First-principles data

r²SCAN+rVV10 gives a shorted capacitor of polar (Pca21) Hf0.5Zr0.5O2 (001) between Ti-ended TiN(111) electrodes (8 cation planes thick, ordered alloy, rock-salt TiN strained to fit the film, abrupt single-domain model, polarization counted from cubic fluorite, with Al in place of the metal of the electrode's first plane at its top interface, polarized toward the top interface, planes counted from the interface that the polarization points away from) (remark: not checked against measurements; the film became distorted at an interface) a layer-resolved density of states at EF for cation layer 1 of 0.20 per eV per cation, a layer-resolved density of states at EF for cation layer 2 of 0.015 per eV per cation, a layer-resolved density of states at EF for cation layer 3 of 0.0021 per eV per cation, a layer-resolved density of states at EF for cation layer 4 of 0.00062 per eV per cation, a layer-resolved density of states at EF for cation layer 5 of 0.0021 per eV per cation and a layer-resolved density of states at EF for cation layer 6 of 0.030 per eV per cation.